We ran HSE06 hybrid DFT on substitutional osmium on the ruthenium site in intermetallic MgRuIn2 (Cmcm) (1 out of 6) and found that its substitutional energy is 0.92 eV. We ran DFT-LDA on Sc6Se2S3(010) (C2/m) (5.5 Å thick film) and found that its work function φ is 3.73 eV. We ran v2-sregTM on the (0001) surface plane of francium arsenide (Fr3As) (P63/mmc) (22.7 Å thick film) (remark: doubtful) and found that its work function φ is 1.76 eV. We ran DFT (PBEsol) on intermetallic HfCrFeAl(110) (F-43m) (8.6 Å thick film) and found that its mean nearest-neighbor separation is 2.541 Å, its distance between the top and bottom atomic planes of the slab is 6.499 Å and its separation of the closest pair of atoms is 2.482 Å. When Hg substituting for Al (3-fold site) in NiAl3 (Pnma) (1 in 24) is calculated with DFT-LDA, the density of states within about 0.4 eV of the Fermi energy is 0.303 states/eV per atom. We ran DFT (PBEsol) on the (11-20) surface of TaNbN (P-3m1) (9.3 Å film) and found that its work function φ is 3.68 eV. We ran HSE06 hybrid DFT on substitutional phosphorus on the germanium site (site 2 of 5) in Ge7C (Pmm2) (doped with 7.14% phosphorus) and found that its density of states within about 0.4 eV of the Fermi energy is 0.117 states/eV per atom. When K2NiF4-type TiSr2O4(100) (9.7 Å thick film) is calculated with r2SCAN meta-GGA, the E_surf is 1.17 J/m².